Simulation summary

Calculations on the S–vacancy complex in cubic aluminum [#225] (S next to 9 Al) with r²SCAN+rVV10 on rescaled r²SCAN geometries (remark: not checked against measurements) yield a binding energy of interstitial sulfur to the vacancy excluding ZPE (positive for attraction) of 2.14 eV and an Eb(S–vacancy) for interstitial S (positive = bound, incl. r²SCAN ZPE) of 2.18 eV.
Calculations on S at a vacancy trap on the V sublattice of hexagonal vanadium disilicide [#180] (S next to 6 Si and 1 V) with RPBE on rescaled r²SCAN geometries (remark: not checked against measurements) yield a binding energy of interstitial sulfur to the vacancy excluding ZPE (positive for attraction) of 3.63 eV and an Eb(S–vacancy) for interstitial S (positive = bound, incl. r²SCAN ZPE) of 3.64 eV.
Calculations on one S atom captured by the N monovacancy in cubic tungsten mononitride [#221] (S next to 4 W and 8 N) with r²SCAN+rVV10 on rescaled r²SCAN geometries (remark: not checked against measurements; the lowest interstitial has a host atom off its site, which may take a high barrier to reach; in the undisturbed crystal it would dissolve less, bind to vacancies more strongly and perhaps move faster) yield a binding energy of interstitial sulfur to the vacancy excluding ZPE (positive for attraction) of 3.37 eV and an Eb(S–vacancy) for interstitial S (positive = bound, incl. r²SCAN ZPE) of 3.37 eV.
With RPBE on rescaled r²SCAN geometries, we obtain for one S atom captured by the Ru monovacancy in tetragonal ruthenium dioxide [#136] (S next to 3 O) (remark: not checked against measurements; run without spin, though r2SCAN would give the crystal moments) a binding energy of interstitial sulfur to the vacancy excluding ZPE (positive for attraction) of 3.66 eV and an Eb(S–vacancy) for interstitial S (positive = bound, incl. r²SCAN ZPE) of 3.69 eV.